Computed values

formula, symmetry, case, method, result
3C-silicon carbide, -, "P atom occupying a Si lattice site next to a C-site vacancy, 3C polytype, charge +2, C3v symmetry, atom: the defect's P, with 3 C as neighbours", RPBE at r2SCAN's lattice, highest single-atom vibrational wavenumber with all other atoms frozen 455 1/cm
wurtzite AlN, P63mc, "Be on Al's site next to Mg on Al's site, charge 0, C1 symmetry, atom: the defect's Be, with 3 N as neighbours", PBEsol at r2SCAN's lattice, highest single-atom vibrational wavenumber with all other atoms frozen 608 1/cm
cubic yttria, "Ia-3, cubic", "Si atom occupying an Y lattice site, charge +1, C2 symmetry, atom: the defect's Si, with 4 O as neighbours", r2SCAN, highest single-atom vibrational wavenumber with all other atoms frozen 601 1/cm; Einstein-oscillator wavenumber ν̃_E for one atom vibrating along its second-stiffest axis in an otherwise rigid lattice 566 1/cm; single-atom vibrational frequency in the softest direction with all other atoms frozen 558 1/cm
alpha-quartz silica, "P3221, trigonal", "Hf atom occupying a Si lattice site next to an O interstitial, charge 0, C1 symmetry, atom: the defect's O, with 1 O and 1 Hf as neighbours", r2SCAN, highest single-atom vibrational wavenumber with all other atoms frozen 650 1/cm; Einstein-oscillator wavenumber ν̃_E for one atom vibrating along its second-stiffest axis in an otherwise rigid lattice 535 1/cm; single-atom vibrational frequency in the softest direction with all other atoms frozen 160 1/cm